crystal  space group  system  functional  remark  result  experiment
TiTe5  Cmcm  (021) surface  r2SCAN+rVV10  -  surface energy 0.24 J/m²  -
Ni₃Ga₇  Im3̄m, #229  -  DFT-r2SCAN  -  shear modulus 64 GPa; Young's modulus 163 GPa  -
RhTe₆Br₃  R3̄c, #167  -  AMSET without the carriers' screening of phonons (r2SCAN's bands fitted to HSE06's, with spin-orbit coupling)  -  share of polar phonons in the pure crystal's scattering of holes at 600 K 95 %; ratio of the best axis's peak power factor with holes at 600 K by AMSET to the worst axis's at that doping 1.4; peak power factor with holes at 600 K by AMSET along the best axis 9.0 μW/(cm K²); conductivity with 10¹⁹ holes per cm³ at 600 K by AMSET 15 S/cm; mobility with 10¹⁹ holes per cm³ at 600 K by AMSET 10 cm²/(V s)  -
Y₃Ge₄  Cmcm, #63  -  DFT-r2SCAN  -  width of the hyperbolic range of photon energy 0.00 eV; chroma C* 4; lightness L* 76; redness a* 4; yellowness b* -1; least plasma energy over polarisations 2.60 eV  -
CaGa₂Sb₂O₇  R32, #155  -  TASK  -  calculated excess of the least direct gap over the band gap in TASK 0.17 eV  -
Rb₂Pd₃Se₄  Fddd, #70  -  r2SCAN+rVV10  -  volume 26.2 Å³ per atom  -
ilmenite-type MnTiO₃  -  -  r2SCAN+U  -  largest atomic moment 4.16 μB; magnetisation 0.00 T; lead of parallel spins over the best other order -29 meV per magnetic atom  ordered moment 4.6 μB (for Mn, neutron diffraction)
La₃MgN  Pm3̄m, #221  (111)-oriented surface  DFT-PBEsol  -  work function 3.11 eV  -
BaCu₃As₂  C2/m, #12  (201)-oriented surface  DFT-r2SCAN  -  work function 3.72 eV  -
Gd₄Mo₄O₁₁  Pbam, #55  -  DFT-r2SCAN  -  density 8.02 g/cm³; energy above competing phases -43 meV/atom; cohesive energy 6.57 eV/atom  -
ordered Cd₀.₇₅Zn₀.₂₅Se  I4̄2m, #121  temperature: 300  Boltzmann equation in r2SCAN  -  mean lattice thermal conductivity in r2SCAN at 300 K 5.43 W/(m K); lattice thermal conductivity in its worst direction at 300 K by the Boltzmann equation in r2SCAN 5.23 W/(m K); ratio of the best direction's lattice thermal conductivity to the worst's at 300 K by the Boltzmann equation in r2SCAN 1.06; mean width of the phonons, as a share of their frequency, at 300 K by the Boltzmann equation in r2SCAN 2.30 %; share of the lattice thermal conductivity that is tunnelling between modes at 300 K by the Boltzmann equation in r2SCAN 2.01 %  -
MgZn2S3  Cmc21  -  r2SCAN+rVV10 with the gap of HSE06, with independent particles  -  highest principal long-wave refractive index 2.19; energy of the single oscillator that stands for its dispersion 7.5 eV  -
CaBi₂Se₄  R3̄m, #166  -  strained cells' levels (r2SCAN, without spin-orbit coupling)  -  holes' deformation potential 4.5 eV  -
AlMo₂O₆  P4₂/mnm, #136  -  DFT-HSE06  -  volume 10.1 Å³ per atom  -
EuB₂S₄  P2₁/c, #14  -  DFT-r2SCAN  the magnetic order is undecided  largest atomic moment 6.85 μB; magnetisation 0.63 T; lead of parallel spins over the best other order 1 meV per magnetic atom  -
BaBe(PO4)F  Cc  -  MPB, on r2SCAN with the gap of HSE06  -  least pitch of two waveguides at 1310 nm 4213 nm  -
LuCu₄In  P6₃mc, #186  -  DFT-r2SCAN  -  net moment 0.00 μB per atom  -
Sc8C2N3  C2/m  -  DFT-r2SCAN  -  largest atomic moment 0.13 μB; magnetisation 0.15 T; size of the spin polarisation at Fermi level 15 %; lead of parallel spins over the best other order 13 meV per magnetic atom  -
LiSmS₂  R3̄m, #166  -  DFT-HSE06  4f levels left out  calculated band gap 2.69 eV  -
La₅Ni₂Al₃  Cmcm, #63  (111)-oriented surface, treated as non-magnetic  DFT-r2SCAN  -  surface energy 0.95 J/m²  -
Fe₉O₁₀  P1̄, #2  -  HSE06, on the structure from r2SCAN+U  -  electronic permittivity 5.72  -
Zn₂GeS₄  I4̄2m, #121  -  HSEsol  -  calculated band gap 3.64 eV  -
NaBa2ReO6  I4/m  -  DFT-r2SCAN  -  net moment 0.00 μB per atom  -
filled β-Mn-type Mo₃Ni₂N  -  -  DFT-r2SCAN  -  shear modulus 152 GPa; Young's modulus 390 GPa  -